First-principles data

With HSE12, we obtain for a (010) slab of palladium diselenide in Pa-3 (9.0 Å film) a computed energy band gap of 0.0 eV. When PdSe2 (orthorhombic, Pbca) is measured, the band gap is 0.4 eV (polycrystal, thermal gap, p-type).

Calculations on a neutral O monovacancy (V_O) (next to 2 Ti) in Sr3NbTi2O9 in P-3m1 (30-atom cell) with r²SCAN+D3(BJ)-ATM yield a density of states N(E) averaged over approximately E_F ± 0.4 eV of 0.289 states/eV per atom.

Calculations on the (11-20) surface of Y3AsS2 in P-3m1 (5.9 Å film) with r2SCAN yield a density of states N(E) averaged over approximately E_F ± 0.2 eV of 0.334 states/eV per atom.

With PBEsol, we obtain for NiCu2Sn4 in R-3m (remark: without LO-TO splitting) an ω_max(Γ) of 229 cm⁻¹.